bare monoclinic-phase ZrO2 (-111) substrate, reacted H2Se (split into HSe (on Zr) and H (on O)), areal coverage of 0.75 per square nanometer by r2SCAN on r2SCAN+rVV10 geometries (remark: other products may be lower) → change in vacuum level on adsorption (after minus before) 0.09 eV
amorphous HfO2 surface at a coverage of 6.7 F atoms per nm², intact adsorbed SiMe3Cl, areal coverage of 0.84 per square nanometer by r2SCAN on r2SCAN+rVV10 geometries (remark: one small patch, and a learned potential made the glass; the surface is metastable, as it has a lower form) → change in vacuum level on adsorption (after minus before) -0.84 eV
anatase TiO2(001) hydroxylated to 4.7 terminal OH groups/nm², adsorbed product of the step O-H* + TiF4 → O-TiF3* + HF, areal coverage of 0.78 per square nanometer by r2SCAN on r2SCAN+rVV10 geometries (remark: the real surface's full reconstruction is left out; the product may have lower forms) → change in vacuum level on adsorption (after minus before) 0.70 eV
α-cristobalite SiO2(101) with 4.9 single silanols per nm², adsorbed product of the step O-Si(OEt)3* → O-SiH(OEt)2* + MeCH=O (earlier: Si(OEt)4 binds at O-H and loses OEt as EtOH), coverage 0.61 per nm² by r2SCAN on r2SCAN+rVV10 geometries (remark: the product may have lower forms) → change in vacuum level on adsorption (after minus before) -0.57 eV
amorphous InGaZnO4 with 6.9 OH per nm², adsorbed product of the step O-H* + O-BCl2* → (O)2BCl* + HCl (earlier: BCl3 binds at O-H and loses Cl as HCl), coverage 0.86 per nm² by r2SCAN on r2SCAN+rVV10 geometries (remark: one small patch, and a learned potential made the glass; the surface is metastable, as it has a lower form; the product may have lower forms) → change in vacuum level on adsorption (after minus before) 0.70 eV